Simulation summary

We ran TASK on interstitial H near the interface of amorphous Al2O3 on β-Ga2O3(-201) (1.2 Å deep in the amorphous Al2O3 measured from interface #2, number of bonds: 1 to O for charge +1 e, 1 to Ga for charge -1 e) (remark: one site in one model; shallow levels aren't counted) and found that its stable charge with the Fermi level at the VBM of β-Ga2O3 is 1 e and its stable charge with the Fermi level at the CBM of β-Ga2O3 is -1 e.